Si(100)-(2×1), with one I on each dimer atom, etch step (*Si)2(*SiI)SiI + I2(g) → (*Si)2SiI2 + *SiI2 (I2 breaking the Si-Si dimer bond), 1.18 nm² cell; HSE06-D3(BJ)//r²SCAN+rVV10 (remark: r2SCAN+rVV10 missed its lab check on barriers; a lower path may exist; includes the strain of a crowded layer); barrier height measured from the adsorbed state 2.92 eV; E<sub>TS</sub> relative to the separated reactants 2.47 eV
non-crystalline SiO<sub>2</sub> bearing 4.1 surface OH groups per nm², reaction O-H* + SiH3(NiPr2) → O-SiH2(NiPr2)* + H2 (first ligand exchange), 1.45 nm² supercell; r²SCAN+rVV10 (remark: this method missed its lab check on barriers; one patch of a glass that a learned potential made); intrinsic activation energy (adsorbed state to transition state) 1.45 eV; energy of the transition state with respect to the infinitely separated reactants 0.50 eV; reverse barrier from the adsorbed products 1.94 eV
H-covered 4H-SiC(0001) with bilayer steps, reaction NH2(g) + H* → NH3(g) (abstraction by a radical) at a surface C atom at a step's edge, 2.62 nm² cell; r²SCAN+rVV10 (remark: this method missed its lab check on barriers); ΔE‡ (from the adsorbed state) 0.25 eV; TS energy vs. separated reactants 0.03 eV; reverse barrier from the adsorbed products 0.68 eV; E<sub>a</sub>,overall incl. desorption (largest energy increase from any state to a later one) 0.25 eV
amorphous MoO3 with 4.1 OH per nm² (a model of molybdenum's native oxide), reaction butanal → C4H7O* + H* (by C-H scission), 1.46 nm² cell; optB88-vdW//r²SCAN+rVV10 (remark: r2SCAN+rVV10 missed its lab check on barriers; from a constrained structure, not a true saddle; its electronic state is in doubt; one patch of a glass that a learned potential made); barrier height measured from the adsorbed state 2.21 eV; apparent activation energy relative to the separated reactants 1.05 eV
H-terminated GaN(0001)-(2×2) with N adatoms, reaction B(C2H5)3(g) + H* → B(C2H5)2* + C2H6(g) (exchange with a surface group; the molecule's C atom bonds to the surface group's H atom, and the rest of the molecule stays on the surface) at a surface N adatom, 1.05 nm² surface cell; RPBE//r²SCAN+rVV10 (remark: not checked against measurements; a higher saddle may lie on the way); activation energy from an intermediate 1.47 eV; TS energy vs. separated reactants 1.04 eV; activation energy of the reverse reaction starting from an intermediate 1.80 eV
a-Si<sub>3</sub>N<sub>4</sub> with an areal density of 4.3 per nm² for NH<sub>2</sub> and 4.3 per nm² for NH, reaction APTES → C9H22NO3Si* + H* (by N-H scission, opening one of the surface's Si-N bonds; APTES = (3-aminopropyl)triethoxysilane), 1.16 nm² supercell; rev-vdW-DF2//r²SCAN+rVV10 (remark: r2SCAN+rVV10 missed its lab check on barriers; crowded by its periodic images; its edge-sharing tetrahedra may be unusually reactive; one patch of a glass that a learned potential made; the slab has a lower form); barrier height measured from the adsorbed state 1.32 eV; apparent activation energy relative to the separated reactants 0.07 eV
clean Si0.5Ge0.5(001)-2×1, strained to the lattice of Si (−2.0%), reaction Si2H6(g) → Si2H5* + H* (dissociative adsorption) at the two atoms of one dimer (bare Ge and bare Ge), 2.36 nm² cell; rev-vdW-DF2//r²SCAN+rVV10 (remark: r2SCAN+rVV10 missed its lab check on barriers; one random arrangement of the alloy); ΔE‡ (from the adsorbed state) 0.64 eV; TS energy vs. separated reactants 0.09 eV; reverse reaction barrier 1.58 eV; E<sub>a</sub>,overall (largest energy increase from any state to a later one) 0.64 eV
bare TiN(100), reaction Ru(EtCp)2 → C14H17Ru* + H* (by C-H scission, on the surface's metal atoms; Ru(EtCp)2 = bis(ethylcyclopentadienyl)ruthenium) at a full inhibitor layer of butyltrihydroxysilane (bound by Si(nBu)(OH)3 → SiC4H11O3* + ½ H2; 5.6 per nm²), 1.78 nm² cell; optB88-vdW//r²SCAN+rVV10 (remark: not checked against measurements; a surface atom is drawn up, over an unknown barrier; from a constrained structure, not a true saddle; its electronic state is in doubt); barrier height measured from the adsorbed state 8.93 eV
α-phase Al<sub>2</sub>O<sub>3</sub>(0001) surface after hydroxylation, with an areal density of bridging OH of 15.3 nm⁻², reaction O-H* + TiCl4 → O-TiCl3* + HCl (first ligand exchange), 1.37 nm² surface cell; ωB97M-V//r²SCAN+rVV10 (remark: r2SCAN+rVV10 missed its lab check on barriers); activation energy from an intermediate 0.70 eV; TS energy vs. separated reactants -0.76 eV; activation energy of the reverse reaction starting from an intermediate 0.76 eV; E<sub>a</sub>,overall incl. desorption (largest energy increase from any state to a later one) 1.08 eV
bare Cu(111), reaction MoOCl4 → MoOCl3* + Cl*, 0.88 nm² cell; r²SCAN+rVV10 (remark: this method missed its lab check on barriers); barrier height measured from the adsorbed state 0.27 eV; apparent activation energy relative to the separated reactants -2.75 eV
a-AlOF, ligand transfer F* + AlCl(CH3)2 → Cl* + AlF(CH3)2, which hands Cl to a top Al atom (originally bonded to 4 F and 2 O), 1.39 nm² surface cell; rev-vdW-DF2//r²SCAN+rVV10 (remark: r2SCAN+rVV10 missed its lab check on barriers; a higher saddle may lie on the way; a lower path may exist; one site of one small amorphous model; the barrier may be largely the molecule's release from another site; the starting site has a lower form); barrier height measured from the adsorbed state 1.64 eV; E<sub>TS</sub> relative to the separated reactants 0.25 eV; reverse barrier from the adsorbed products 1.80 eV; E<sub>a</sub>,overall (largest rise from any state to a later one, incl. desorption) 1.80 eV
Ge(111):H (1 H per top Ge), etch step (*Ge)3GeH + HCl(g) → (*Ge)2GeHCl + *GeH (HCl breaking the Ge-Ge back bond), 1.25 nm² surface cell; HSE06-D3(BJ)//r²SCAN+rVV10 with a ωB97M-V cluster correction (remark: r2SCAN+rVV10 missed its lab check on barriers); barrier height ΔE‡ above the adsorbed pre-reaction complex 1.99 eV; E<sub>TS</sub> (relative to separated reactants) 1.85 eV; activation energy of the reverse reaction 1.52 eV; overall activation barrier ΔE‡ (largest uphill difference between any state and a subsequent one) 1.99 eV
hydroxylated (-111) surface of monoclinic HfO<sub>2</sub>, bearing 2.3 terminal and 2.3 bridging OH groups per square nanometre, reaction O-H* + TaCl5 → O-TaCl4* + HCl (first ligand exchange), 1.31 nm² surface cell; r²SCAN+rVV10 (remark: this method missed its lab check on barriers; other bonds change too; the saddle may be that of another motion); ΔE‡ (from the adsorbed state) 1.19 eV; TS energy vs. separated reactants -1.87 eV; activation energy of the reverse reaction starting from an intermediate 0.22 eV; E<sub>a</sub>,overall incl. desorption (largest energy increase from any state to a later one) 1.81 eV
Cu<sub>2</sub>O(100) with 5.6×10¹⁴ cm⁻² bridging OH (copper native oxide model), reaction O-H* + HfI4 → O-HfI3* + HI, 1.43 nm² supercell; r²SCAN+rVV10 (remark: this method missed its lab check on barriers; includes a rearrangement of the surface); barrier height measured from the adsorbed state 1.08 eV
clean monoclinic ZrO<sub>2</sub>(-111), reaction HfCl3* → HfCl2* + Cl* (further dissociation; following HfCl4 → HfCl3* + Cl*; the grafted Hf is bonded to two O of the surface), 1.33 nm² surface cell; r²SCAN+rVV10 (remark: not checked against measurements); E<sub>a</sub> 0.74 eV; reverse reaction barrier 0.16 eV
Ru(0001) (clean surface), reaction ethanedithiol → C2H5S2* + H* (by C-H scission; ethanedithiol = 1,2-ethanedithiol), 1.01 nm² supercell; rev-vdW-DF2//r²SCAN+rVV10 (remark: r2SCAN+rVV10 missed its lab check on barriers); barrier height measured from the adsorbed state 0.48 eV; apparent activation energy relative to the separated reactants -2.10 eV
non-crystalline Ta<sub>2</sub>O<sub>5</sub> with 4.7 surface OH groups per square nanometer, reaction MoCl5 → MoCl4* + Cl* at a full inhibitor layer of aniline (bound by aniline + OH* → C6H6N* + H2O; 3.9 per nm²), less one molecule per cell,, 1.27 nm² supercell; r²SCAN+rVV10 (remark: not checked against measurements; an unconfirmed saddle; one patch of a glass that a learned potential made; the adsorbed precursor is ionized, so this holds only at about one per cell; the slab has a lower form); barrier height measured from the adsorbed state 0.67 eV
Mo(110) (clean surface), reaction Mo(C6H6)2 → C12H11Mo* + H* (by C-H scission) at a full inhibitor layer of aniline (bound by aniline → C6H6N* + ½ H2; 2.6 per nm²), 1.54 nm² supercell; optB88-vdW//r²SCAN+rVV10 (remark: not checked against measurements; an unconfirmed saddle; the inhibitors move aside, over an unknown barrier); barrier height measured from the adsorbed state 1.79 eV
non-crystalline TiO<sub>2</sub> with 4.1 surface OH groups per square nanometer, reaction HfCl4 → HfCl3* + Cl*, 1.46 nm² supercell; r²SCAN+rVV10 (remark: this method missed its lab check on barriers; one patch of a glass that a learned potential made); barrier height measured from the adsorbed state 0.57 eV; apparent activation energy relative to the separated reactants -1.54 eV